First-principles data

We ran binary-encounter-Bethe (BEB) theory on G0W0 levels//ωB97X-D3(BJ) on gaseous Nb(OEt)3 (name: triethoxoniobium) (remark: not checked against measurements) and found that its total electron-impact ionization cross section at 50 eV is 28.2 Å², its total electron-impact ionization cross section at 70 eV is 29.8 Å², its total electron-impact ionization cross section at 100 eV is 29.0 Å², its total electron-impact ionization cross section at 200 eV is 23.2 Å², its total electron-impact ionization cross section at 500 eV is 13.7 Å² and its total electron-impact ionization cross section at 1000 eV is 8.35 Å².
We ran harmonic transition-state theory on r2SCAN+rVV10//rev-vdW-DF2 on the reaction Ru(acac)2(CO)2* → Ru(acac)2(CO)* + CO* on Ru(10-15) precovered with 5.9 CO per nm² (1.69 nm² cell, acac: acetylacetonate) (remark: the same calculation in rev-vdW-DF2 missed its lab check on clean surfaces' barriers; any barrier to entering the layer is left out; may be too fast, as any rise to the separated fragments isn't counted) and found that its log10 of the reaction probability per collision from the gas (300 °C, if the layer doesn't block it) is 0.0.
When aqueous HF attack on the Si-H bond of Si(SiH3)F2-H, a cluster model of silicon, in the presence of H3O⁺ (3 more waters included explicitly, 1 mol dm⁻³ etchant with its components already associated, proceeds associatively) is calculated with LC-ωPBE-D3(BJ)/SMD//B3LYP-D4 (remark: this method missed its lab check; in ωB97M-V/SMD it lies below a neighboring minimum, so is no barrier from that side), the Gibbs energy of the first transition state relative to the separated reactants (Si-F forms and H transfer, 25 °C) is 38.1 kJ/mol.
We ran binary-encounter-Bethe (BEB) theory on G0W0 levels//ωB97X-D3(BJ) on gaseous TaCl2I (name: dichloroiodotantalum) (remark: not checked against measurements; a ground state's spin is unsure) and found that its total electron-impact ionization cross section at 8 eV is 0.0716 Å², its total electron-impact ionization cross section at 10 eV is 0.460 Å², its total electron-impact ionization cross section at 12 eV is 1.57 Å², its total electron-impact ionization cross section at 15 eV is 4.39 Å², its total electron-impact ionization cross section at 20 eV is 8.83 Å² and its total electron-impact ionization cross section at 30 eV is 14.0 Å².
We ran r²SCAN on MgZnO2 (Pmc2₁) with 3.12% Sn on the Zn site, 6.6×10²⁰ Sn atoms/cm³ (ordered alloy, periodic dopants in charge state q = 0, undoped lattice parameters from r2SCAN, w/o SOC) (remark: not checked against measurements) and found that its shift of the valence band edge on doping (aligned at the host's cores) is -0.013 eV, its spectral weight kept by the valence band edge is 95 % and its share of the valence band edge on Sn is 0.0 %.
When Ge on Al's site next to Hf on Al's site in wurtzite AlN in P63mc (in its lowest form at each charge) is calculated with r²SCAN (remark: not checked against measurements), the relaxation volume (charge -2, Fermi level at the valence band top) is 17.8 Å³, the relaxation volume (charge -2, Fermi level at the conduction band bottom) is 4.3 Å³, the slope of the formation energy with tensile biaxial strain in the (001) plane (charge -2, Fermi level at the valence band top) is -511 meV/%, the slope of the formation energy with tensile strain under uniaxial stress along [100] (charge -2, Fermi level at the valence band top, minimum over orientations) is -188 meV/% and the slope of the formation energy with tensile strain under uniaxial stress along [100] (charge -2, Fermi level at the valence band top, maximum over orientations) is -170 meV/%.
When aqueous hydrolytic cleavage of the Si-O bond of Si(OSiH3)3-OH (SiO2 cluster model) with acetic acid assistance (3 additional explicit water molecules, 1 M etchant, associative mechanism) is calculated with r2SCAN-D4/SMD//B3LYP-D4 (remark: this method missed its lab check; the change with temperature is unreliable), the log10 of the Eyring rate per bond in s⁻¹ (80 °C, 1 mol/L of etchant) is 2.6.
We ran ωB97M-V//ωB97X-D3(BJ) on an intermediate of the gas-phase oxidative addition Ru(CH2CHCH2)2 + SiH2Cl2 → Ru(CH2CHCH2)2(SiH2Cl)Cl (singlet, with both the old and the new bonds) (remark: not checked against measurements) and found that its enthalpy at 298 K relative to the separated reactants is -145.6 kJ/mol.
We ran r2SCAN+rVV10 on pyridine adsorbed on amorphous Ta2O5 with 4.7 OH per nm² (adsorbed as the whole molecule, 0.79 per square nanometre) (remark: distant slab atoms move, so it may depend on the cell's size; one small patch, and a learned potential made the glass; the surface is metastable, as it has a lower form) and found that its deformation energy of the surface is 0.52 eV, its deformation energy of the adsorbate is 0.03 eV, its interaction energy of the deformed adsorbate and surface is -2.04 eV and its nonlocal dispersion term of the adsorption energy is -0.46 eV.
We ran LAK on r2SCAN+rVV10 geometries on 2H-MoSe2 (P63/mmc) with S on 1% of the Se sites (3.2×10²⁰ cm⁻³) (bulk layered crystal, periodic array of neutral dopants, at the undoped r2SCAN+rVV10 lattice, no spin-orbit coupling) (remark: not checked against measurements) and found that its number of free carriers per dopant in the host's bands is 0.00.
When interstitial fluorine diffusion in NbB2 in P6/mmm, #191 (F adjacent to 2 B at the highest saddle for diffusion parallel to the (001) plane) is calculated with r²SCAN (remark: the real crystal is probably full of vacancies, unlike this ideal one), the Bader charge of F is -0.94 e and the Bader volume of F is 7.2 Å³.
We ran HSE06 on missing In atom near the interface of an Al2O3 film on In0.5Ga0.5As(110) (7.0 Å into In0.5Ga0.5As from interface 2, lower (110) face of In0.5Ga0.5As against Al2O3, site bonded to 4 As) (remark: one site in one model; one charge is only metastable; the defect moves or rebonds away from this site; this method missed its lab check) and found that its transition level above valence band of amorphous Al2O3 (+1/0) is 4.07 eV and its transition level below conduction band of amorphous Al2O3 (+1/0) is 1.36 eV.